Calculated properties

r2SCAN run on low-density a-InGaZnO₄ model with ρ = 5.24 g·cm⁻³, 24 In atoms, undefected host, quenched structure no. 6 (remark: not checked against measurements; a learned potential made the glass) finished: site-averaged In 1s binding energy shift ΔE_B neglecting final-state effects for the 16 atoms with a first coordination shell of 5 O, relative to the overall In average = 0.06 eV, site-averaged In 1s binding energy shift ΔE_B neglecting final-state effects for the 8 atoms with a first coordination shell of 6 O, relative to the overall In average = -0.13 eV
rev-vdW-DF2//r²SCAN+rVV10 run on Hf(NMe2)4 adsorbed on β-Si3N4(0001) with 6.0 NH2 and 6.0 NH per nm², adsorbed without dissociation, 0.67/nm² (remark: not checked against measurements) finished: adsorption energy, defined as E(adsorbate/surface) − E(surface) − E(free adsorbate) = -0.75 eV
ωB97X-D3(BJ) run on gaseous CH2=CF⁻, singlet, anion of: 1-fluorovinyl radical finished: zero point energy (ZPE) = 0.801 eV, harmonic wavenumber of the lowest-frequency vibration = 500 cm^-1, highest normal-mode frequency (harmonic) = 3174 cm^-1
scalar-relativistic r²SCAN run on an isolated pair of neutral As and Kr atoms, lowest electronic state found finished: ε_HOMO(R = 0.7 Å) = -2.69 eV, ε_HOMO(R = 0.8 Å) = -2.75 eV, ε_HOMO(R = 0.9 Å) = -2.84 eV, ε_HOMO(R = 1 Å) = -2.93 eV, ε_HOMO(R = 1.1 Å) = -3.03 eV, ε_HOMO(R = 1.2 Å) = -3.12 eV